crystal & space group & system & method & remark & surface energy [J/m2] & experiment \\
\hline
WMoB8 & P-6m2 & (10-12) surface & DFT (r2SCAN) & - & 3.33 & - \\
SnLa$_2$O(01-11) & P3$_1$21 & - & DFT (r2SCAN) & may be polar & 0.82 & - \\
BeNi$_2$V(11-21) & P6$_3$/mmc & spin polarisation off & DFT-PBEsol & - & 2.66 & - \\
BiSe(1 5 0) & Cmcm & - & r²SCAN+D4 & perhaps lowered by a distortion & 0.19 & - \\
Zn4In3GaAs4Te4 & P1 & (-111) surface & r²SCAN+rVV10 & - & 0.65 & - \\
K$_3$SbO(11-21) & P3m1 & - & r²SCAN+rVV10 & perhaps lowered by a distortion & 0.28 & - \\
WTa$_{35}$N$_{18}$(1 -2 0) & P1 & - & DFT (r2SCAN) & - & 3.01 & - \\
Ga$_4$PtRbGe$_2$(0 0 1) & P4/mmm & - & r²SCAN+rVV10 & - & 0.48 & - \\
PdCs$_8$I$_6$(1 1 0) & I4/mmm & - & r²SCAN+rVV10 & - & 0.22 & - \\
NbCaO$_3$(1 1 1) & P-1 & - & DFT (r2SCAN) & - & 0.98 & - \\
Pd3Ti2Ta2O12 & C2/m & (10-1) surface & r²SCAN+U & may be polar & 1.21 & - \\
VZrGe(0 0 1) & I4/mmm & - & DFT (r2SCAN) & - & 1.84 & - \\
Te$_3$S$_2$O$_{15}$(1 0 0) & C2/c & - & r²SCAN+D4 & - & 0.11 & - \\
Na3GaO2(O2) & P-1 & (100) surface & DFT (r2SCAN) & - & 0.43 & - \\
Tl2WO6 & P321 & (10-10) surface & DFT (r2SCAN) & - & 0.84 & - \\
MgLaNaTeO$_6$(0 1 0) & Pc & - & DFT (r2SCAN) & - & 1.27 & - \\
Ga$_2$ZnTi(1 1 1) & P4$_2$/mmc & - & DFT (r2SCAN) & - & 1.45 & - \\
ordered Y$_5$GaTe$_{0.5}$S$_{3.5}$(3 0 1) & Pm & - & DFT-PBEsol & - & 0.71 & - \\
Al2TiO5 & C2/c & (10-1) surface & DFT (r2SCAN) & - & 1.08 & - \\
Zn$_2$PtTa$_4$(11-20) & P6/mmm & - & DFT (r2SCAN) & - & 2.46 & - \\
RhMnB$_2$(1 1 3) & Amm2 & - & DFT (r2SCAN) & - & 2.06 & - \\
GaCo$_3$Ta$_3$SiAs(1 1 1) & P2$_1$2$_1$2$_1$ & spin polarisation off & DFT (r2SCAN) & - & 2.53 & - \\
GaPtGe(1 1 1) & F-43m & - & DFT (r2SCAN) & - & 0.87 & - \\
Pt$_5$HfSi(1 1 2) & P4/mmm & - & DFT (r2SCAN) & - & 1.84 & - \\
B2O3 & Pbcn & (010) surface & DFT (r2SCAN) & - & 0.63 & B2O3 (phase not stated): mean surface energy = 0.096 J/m² (solid) \\
AlGaNb(0 1 3) & Imm2 & - & DFT (r2SCAN) & - & 1.07 & - \\
AlCo$_{14}$(2 1 0) & P4$_2$/mnm & - & DFT (r2SCAN) & - & 2.34 & - \\
HfMo7 & C2/m & (010) surface & DFT (r2SCAN) & - & 2.86 & - \\
Tm3B5O12 & Pmna & (001) surface, another cut & DFT (r2SCAN) & may be polar & 2.11 & - \\
Fe2Co4ZnAl & P4/mmm & (112) surface & DFT (r2SCAN) & - & 2.31 & - \\
B2 TcTi(2 2 1) & - & - & DFT (r2SCAN) & - & 2.88 & - \\
AlPd$_4$(2 3 1) & I4/m & - & DFT (r2SCAN) & - & 1.62 & - \\